According to HSE06 on r2SCAN geometries, an O atom (bonded to 2 In and 2 Ga; 3.00 Å from the defect) at interstitial H (charge -1; as H on metal; nearest metals In at 1.8 Å, Ga at 2.5 Å, Ga at 2.8 Å, Ga at 2.9 Å and Ga at 3.0 Å) in amorphous indium gallium oxide with an atomic In:Ga ratio of 2:1 (remark: such values missed their lab check; a learned potential made the glass; usually not the lowest form at this charge; includes a lasting rearrangement of the glass) has a ¹⁷O NMR quadrupolar coupling parameter C_Q of -2.56 MHz.